Simulation summary

r2SCAN meta-GGA run on LiAlW2N4 [Pnnm], (100) surface (remark: may be polar) finished: surface energy σ = 3.63 J/m²
r2SCAN meta-GGA run on Y2Na2B2TeO10 [P2_1/c], (011) face finished: surface energy σ = 0.95 J/m²
r2SCAN meta-GGA run on Ir4Y5Ge10 [P4/mbm], (201) face finished: surface energy σ = 1.41 J/m²
r2SCAN meta-GGA run on Y2ThGe2Te [Pmmn], (001) surface finished: surface energy σ = 0.26 J/m²
r2SCAN meta-GGA run on AlIrFeTi [F-43m], (210) face, spin-restricted finished: surface energy σ = 3.22 J/m²
r2SCAN meta-GGA run on K3Ag3Bi2 [R-3m], (0001) surface (remark: may be polar) finished: surface energy σ = 0.33 J/m²
r2SCAN meta-GGA run on CuGe2N3 [Cmc2_1], (010) face finished: surface energy σ = 1.49 J/m²
r2SCAN meta-GGA run on Ta2NbRe2 [I4/mmm], (001) surface finished: surface energy σ = 3.56 J/m²
r2SCAN meta-GGA run on Nb3Sb [Pm-3n], (310) face finished: surface energy σ = 2.18 J/m²
r2SCAN meta-GGA run on BeCdSn2P4 [I-4], (110) surface finished: surface energy σ = 0.81 J/m²
r2SCAN meta-GGA run on Zr2Gd2O7 [Cc], (001) face finished: surface energy σ = 1.10 J/m²
r2SCAN+rVV10 run on Bi6Cs2O3S6Cl2 [C2/m], (100) face finished: surface energy σ = 0.17 J/m²
r2SCAN+rVV10 run on TiZr2C2 [P-3m1], (10-13) face finished: surface energy σ = 2.04 J/m²
r2SCAN meta-GGA run on CdSb2O6 [P321], (10-12) surface (remark: may be polar) finished: surface energy σ = 1.33 J/m²
r2SCAN meta-GGA run on NiBaP [P6_3/mmc], (11-21) face, spin-restricted finished: surface energy σ = 0.67 J/m²
r2SCAN+rVV10 run on ordered RhCd0.125Zn0.875Sb [Fm-3m], (331) face finished: surface energy σ = 1.21 J/m²